[transition-state theory on r2SCAN+rVV10] pristine W(110), tetrakis(dimethylamido)hafnium adsorbed on a full inhibitor layer of butylphosphonic acid (bound by BuPO3H2 → PC4H10O3* + ½ H2; 5.4 per nm²), lateral cell area: 1.48 nm² (remark: not checked against measurements; with estimated vibrations): log10 of the first-order rate constant for molecular desorption in s⁻¹ at 150 °C = 12.2
[DFT (r2SCAN)] BiPtSe (space group P213), geometry optimized at the r²SCAN level: average carrier speed at the Fermi level = 5.06 ×10⁵ m/s